Calculations on a neutral Ga interstitial in Sr2AgGa3Ge4 (P-4m2) (30-atom host supercell, chemical potentials taken from the elemental phases) with HSE06 (remark: doubtful: it includes the strain energy of another functional's geometry) yield an energy of formation of 1.72 eV. Calculations on a neutral Fe-on-Mn antisite in MnFeAl2 (I-4m2) (36-atom cell, from the pure elements) with PET-OMat-S (machine-learned potential) yield an energy of formation of -0.02 eV. With r2SCAN, we obtain for neutral Au on the Sb site (site 3 of 3) in Au5Sb3 (Pmm2) (supercell size: 32 atoms, chemical potential limit: Au-rich) (remark: doubtful: it includes the strain energy of another functional's geometry) an energy of formation of 0.21 eV. Calculations on neutral Al on the P site in In2Al2PAs3 (Amm2) (32-atom host supercell, chemical potentials taken from the elemental phases) with r2SCAN yield an energy of formation of 3.27 eV. Calculations on the neutral B vacancy in BaGa2B2O7 (Cmcm) (24-atom host supercell, chemical potentials taken from the elemental phases) with PET-OMat-S (machine-learned potential) yield an energy of formation of 10.43 eV. With HSE06, we obtain for the neutral Cu vacancy in Co2NiCuAl4 (Amm2) (32-atom host supercell, chemical potentials taken from the elemental phases) (remark: doubtful: it includes the strain energy of another functional's geometry) an energy of formation of 0.01 eV. Calculations on a neutral Sc interstitial in Y6ScInN8 (P2/m) (32-atom cell, from the pure elements) with vdW-DF3-opt2 (remark: doubtful: it includes the strain energy of another functional's geometry) yield an energy of formation of 4.05 eV. Calculations on the neutral Pd vacancy (site 2 of 5) in WMnPd14 (P4/mmm) (32-atom host supercell, chemical potentials taken from the elemental phases) with PBEsol yield an energy of formation of 1.59 eV. Calculations on neutral O at an interstitial site in BaCaLa2Rh (P4/mmm) (30-atom host supercell, chemical potentials taken from the elemental phases) with r2SCAN yield an energy of formation of -5.63 eV. With r2SCAN, we obtain for the neutral Ga vacancy (site 1 of 6) in InGa6AlN8 (P3m1) (48-atom host supercell, chemical potentials taken from the elemental phases) an energy of formation of 7.55 eV. With MACE-MPA-0 (machine-learned potential), we obtain for a neutral Cr vacancy in CsCrTe2 (R3m) (28-atom cell, from the pure elements) an energy of formation of 1.48 eV. With r2SCAN, we obtain for a neutral O interstitial in CdRhF6 (R-3) (32-atom cell, from the pure elements) an energy of formation of 1.77 eV. Calculations on neutral Nb on the Sb site in GeNb2SiSb2 (P-4m2) (24-atom host supercell, chemical potentials taken from the elemental phases) with TM (remark: doubtful: it includes the strain energy of another functional's geometry) yield an energy of formation of 2.74 eV. With HSE06, we obtain for the neutral Mg vacancy (8-fold site) in Mg3Pd4Al2 (P-3m1) (36-atom host supercell, chemical potentials taken from the elemental phases) (remark: doubtful: it includes the strain energy of another functional's geometry) an energy of formation of 2.06 eV. Calculations on a neutral O interstitial in AgHS (C2/m) (24-atom cell, from the pure elements) with r2SCAN yield an energy of formation of -0.58 eV. Calculations on neutral vanadium on the Nb site (site 1 of 2) in Ta4Nb3VC8 (P2/m) (32-atom host supercell, chemical potentials taken from the elemental phases) with r2SCAN+SOC (remark: doubtful: it includes the strain energy of another functional's geometry) yield an energy of formation of 0.51 eV. With PBEsol, we obtain for a neutral O interstitial in Ba2ScHfO6 (Fm-3m) (30-atom host supercell, chemical potentials taken from the elemental phases) an energy of formation of 0.69 eV. Calculations on the neutral La vacancy in LaHfP2 (R-3m) (28-atom host supercell, chemical potentials taken from the elemental phases) with r2SCAN yield an energy of formation of 4.02 eV. With WC, we obtain for neutral Cu at an interstitial site in BaPtBiO6 (P312) (27-atom host supercell, chemical potentials taken from the elemental phases) (remark: doubtful: it includes the strain energy of another functional's geometry) an energy of formation of -1.75 eV. With MACE-MPA-0 (machine-learned potential), we obtain for neutral Sn on the Mn site in TiMnIrSn (F-43m) (32-atom host supercell, chemical potentials taken from the elemental phases) an energy of formation of 2.26 eV. Calculations on neutral Ni on the Co site in RuCoNi2Al4 (P4/mmm) (32-atom host supercell, chemical potentials taken from the elemental phases) with SevenNet-l3i5 (machine-learned potential) yield an energy of formation of 0.11 eV. With PBEsol, we obtain for neutral Ga on the Ti site (14-fold site) in Ti4GaC2 (Cmcm) (42-atom host supercell, chemical potentials taken from the elemental phases) an energy of formation of 1.74 eV. Calculations on neutral Al on the In site (site 1 of 3) in In3GaAl2As6 (Cm) (36-atom host supercell, chemical potentials taken from the elemental phases) with LDA (remark: doubtful: it includes the strain energy of another functional's geometry) yield an energy of formation of -0.50 eV. With HSE06, we obtain for a neutral Ti-on-Co antisite in Ti13Co2 (P-1) (30-atom cell, Ti-rich) (remark: doubtful: it includes the strain energy of another functional's geometry) an energy of formation of 1.47 eV. With HSE06, we obtain for a neutral Nb interstitial in Ba2BiNbO6 (R3) (30-atom host supercell, chemical potentials taken from the elemental phases) (remark: doubtful: it includes the strain energy of another functional's geometry) an energy of formation of 0.46 eV. With PET-OMat-S (machine-learned potential), we obtain for a neutral Pb interstitial in MgPb2S2Se (I4/mmm) (30-atom host supercell, chemical potentials taken from the elemental phases) an energy of formation of 2.31 eV. Calculations on a neutral Ag-on-Sc antisite in ScAg2Sb (P4/mmm) (32-atom cell, from the pure elements) with r2SCAN-L (remark: doubtful: it includes the strain energy of another functional's geometry) yield an energy of formation of 2.45 eV. Calculations on neutral N at an interstitial site in Mg14SiSb (P-6m2) (32-atom host supercell, chemical potentials taken from the elemental phases) with PBEsol yield an energy of formation of -1.66 eV. With optB86b-vdW, we obtain for neutral Sn on the In site (next to 1 In, 6 Ni and 2 Sn) in Ni2InSn (Pmm2) (24-atom host supercell, chemical potentials taken from the elemental phases) (remark: doubtful: it includes the strain energy of another functional's geometry) an energy of formation of -0.11 eV. With PBEsol, we obtain for the neutral B vacancy (site 1 of 2) in huntite-type NdAl3B4O12 (40-atom host supercell, chemical potentials taken from the elemental phases) an energy of formation of 11.05 eV. With HSE06, we obtain for a neutral Cu-on-Ag antisite in W2Ag2CuAl3 (P4mm) (32-atom cell, from the pure elements) (remark: doubtful: it includes the strain energy of another functional's geometry) an energy of formation of -0.46 eV. Calculations on the neutral Al vacancy in In5Al (Cmmm) (supercell size: 36 atoms, chemical potential limit: Al-rich) with PBEsol yield an energy of formation of -0.17 eV.